{"compound": "PdSiTe", "space_group": "Pca21", "method": "r²SCAN", "incompressibility [GPa]": 102}
{"compound": "calcium nickel cobalt carbide (CaNiCoC2)", "space_group": "I-4m2, tetragonal", "method": "HISS", "incompressibility [GPa]": 153}